compound & system & method & remark & result \\
\hline
isolated system of one neutral ruthenium atom and one neutral tin atom & Sn → Ru (at rest), vs. E$_{lab}$, classical scattering on the repulsive part of V(r), lowest state found & scalar-relativistic r2SCAN & not checked against measurements & nuclear stopping cross section (at 217 eV) 570 eV Å²; nuclear stopping cross section (at 652 eV) 1100 eV Å²; nuclear stopping cross section (at 2175 eV) 2040 eV Å²; nuclear stopping cross section (at 6524 eV) 3370 eV Å² \\
hydroxylated m-HfO$_{2}$($\bar{1}$11) surface (OH coverage: 2.3 nm⁻² terminal, 2.3 nm⁻² bridging) & band of the W-O stretch of O bonded to W (mixed with the bend of OH bonded to two Hf; one mode per cell) at the reacting site after the step O-H* + WF6 → O-WF5* + HF, 1.3 nm² surface cell & DFT (PBEsol) & not checked against measurements; the product may have lower forms; rough, from few k-points & infrared intensity (per cell, summed over both in-plane directions) 200 km/mol \\